MACE-MPA-0 (machine-learned potential) gives Ca2TeSe2 (I4/mmm) a C11 of 90.76 GPa, a C12 of 25.08 GPa, a C13 of 9.85 GPa, a C33 of 75.96 GPa and a C44 of -37.86 GPa. MACE-MPA-0 (machine-learned potential) gives In2Ga3Al2P7 (R3m) a lowest zone-centre optic mode frequency (negative when imaginary) of 38.07 cm^-1. HSE06 predicts that In3TiSn2O6 (C2/c) (remark: doubtful: it includes the strain energy of another functional's geometry) has an E_rel (reference: C2/m ordering, 67% unlike pairs) of -12.16 meV atom⁻¹. PBEsol gives InFeTa2O8 (Cm) a mean atomic volume of 13.6 A^3/atom.